Calculated properties

hexagonal cerium nickel arsenide CeNiAs in #187, $\mathrm{Sb_{As}}$, 1 in 8 by LDA (remark: doubtful) -> energy of substitution 1.01 eV
tetragonal GaAgS$_{2}$, $\mathrm{Hg_{Ag}}$, 1 in 8 by SCAN (remark: doubtful: it includes the strain energy of another functional's geometry) -> energy of substitution 1.40 eV
BiInS3 in Pnma, As substituting for Bi, 1 in 8 by PBEsol -> energy of substitution 0.71 eV
tetragonal YC$_{2}$, $\mathrm{Ba_{Y}}$, 1 in 8 by BEEF-vdW -> energy of substitution 2.02 eV
C14 TaCo2 in P63/mmc, Sc substituting for Ta, 1 in 12 by SevenNet-l3i5 (machine-learned potential) -> energy of substitution 0.05 eV
trigonal Ho$_{2}$CN$_{2}$O$_{2}$ in #164, $\mathrm{Lu_{Ho}}$, 1 in 8 by MACE-MPA-0 (machine-learned potential) -> energy of substitution -0.20 eV
tetragonal In$_{2}$BP$_{3}$ in #119, $\mathrm{Fe_{In}}$, 1 in 10 by SevenNet-0 (machine-learned potential) -> energy of substitution -0.99 eV
O1-NiO$_{2}$ in #164, $\mathrm{Pd_{Ni}}$, 1 in 18 by TM (remark: doubtful: it includes the strain energy of another functional's geometry) -> energy of substitution 1.31 eV
MoMnFeAl in P4mm, Cu substituting for Mn, 1 in 8 by r2SCAN -> energy of substitution 0.39 eV
Hf2MnPd9 in P4/mmm, Nb substituting for Hf, 1 in 4 by PBEsol -> energy of substitution 1.54 eV
orthorhombic barium magnesium phosphide Ba$_{2}$MgP$_{2}$ in #72, $\mathrm{S_{P}}$, 1 in 12 by r2SCAN -> energy of substitution -0.96 eV
tetragonal intermetallic YZnIn$_{6}$ in #123, $\mathrm{Pb_{In}}$ (site 1 of 2), 1 in 24 by PET-OMat-S (machine-learned potential) (remark: doubtful: it relaxed to a cell whose proportions differ from the given one's by over 8%) -> energy of substitution 0.10 eV
orthorhombic intermetallic Pt$_{3}$AgCu$_{8}$ in #47, $\mathrm{Fe_{Pt}}$ (next to 12 Cu), 1 in 12 by PET-OMat-S (machine-learned potential) -> energy of substitution 1.30 eV
chalcopyrite SnZnP$_{2}$, $\mathrm{Si_{Zn}}$, 1 in 8 by r2SCAN -> energy of substitution 2.06 eV
CdSnPSb in P1, Bi substituting for Sn, 1 in 10 by PET-OMat-S (machine-learned potential) -> energy of substitution 0.96 eV
tetragonal magnesium cobalt phosphide MgCo$_{2}$P$_{2}$ in #139, $\mathrm{Fe_{Co}}$, 1 in 10 by r2SCAN -> energy of substitution 0.27 eV
Al6C3N2 in R-3m, Pt substituting for Al (next to 1 C and 3 N), 1 in 24 by r2SCAN -> energy of substitution 5.83 eV
tetragonal magnesium carbide MgC$_{2}$ in #136, $\mathrm{Cd_{Mg}}$, 1 in 16 by r²SCAN+SOC -> energy of substitution 2.06 eV
orthorhombic calcium thallium oxide CaTl$_{2}$O$_{4}$ in #63, $\mathrm{Cd_{Ca}}$, 1 in 6 by rev-vdW-DF2 (remark: doubtful: it includes the strain energy of another functional's geometry) -> energy of substitution 4.35 eV
kesterite SnZnCu$_{2}$S$_{4}$, $\mathrm{Bi_{Zn}}$, 1 in 4 by MS1 (remark: doubtful: it includes the strain energy of another functional's geometry) -> energy of substitution 2.83 eV
low-pressure Mg$_{3}$BN$_{3}$, $\mathrm{Sb_{B}}$, 1 in 6 by PBEsol -> energy of substitution 4.49 eV
monoclinic intermetallic Ca$_{2}$Pt$_{2}$In$_{3}$Ga in #8, $\mathrm{Hf_{Ca}}$ (next to 3 Ga, 7 In and 3 Pt), 1 in 8 by r2SCAN -> energy of substitution 1.23 eV
tetragonal intermetallic Rh$_{5}$InAl$_{4}$ in #123, $\mathrm{Zn_{Al}}$ (site 1 of 2), 1 in 16 by r²SCAN+SOC -> energy of substitution 1.11 eV
monoclinic Cd$_{3}$PCl$_{3}$ in #6, $\mathrm{Zn_{Cd}}$ (site 2 of 3), 1 in 12 by AM05 (remark: doubtful: it includes the strain energy of another functional's geometry) -> energy of substitution 0.05 eV
tetragonal intermetallic BaCaMg in #107, $\mathrm{Ag_{Mg}}$, 1 in 9 by PET-OMat-S (machine-learned potential) -> energy of substitution -0.40 eV
triclinic hafnium nickel phosphide Hf$_{2}$NiP in #2, $\mathrm{As_{P}}$, 1 in 8 by BEEF-vdW (remark: doubtful: it includes the strain energy of another functional's geometry) -> energy of substitution 0.86 eV
TaS2 in R-3m, Bi substituting for Ta, 1 in 8 by PET-OMat-S (machine-learned potential) (remark: doubtful: it includes the strain energy of another functional's geometry) -> energy of substitution 3.88 eV
monoclinic strontium zinc oxide Sr$_{2}$ZnO$_{3}$ in #15, $\mathrm{Al_{Zn}}$, 1 in 4 by HSE06 -> energy of substitution -1.73 eV
Nb3Rh in Pm-3n, Ti substituting for Nb, 1 in 24 by N12 (remark: doubtful: it includes the strain energy of another functional's geometry) -> energy of substitution -0.31 eV
rhombohedral WSi$_{4}$C$_{5}$ in #160, $\mathrm{P_{Si}}$ (site 4 of 4), 1 in 16 by PET-MAD-S 1.6 (machine-learned potential) (remark: doubtful: the cells may differ in a second way, such as a distortion that only some of them made, so their differences needn't come from the stated change) -> energy of substitution 0.59 eV
full-Heusler HfNi2Sn in Fm-3m, Sc substituting for Hf, 1 in 8 by r2SCAN -> energy of substitution -0.37 eV
tetragonal SnMg$_{2}$SiN$_{4}$ in #82, $\mathrm{Al_{Si}}$, under -1.5% of biaxial strain in the (001) plane, 1 in 4 by AM05 (remark: doubtful: it includes the strain energy of another functional's geometry) -> energy of substitution 2.46 eV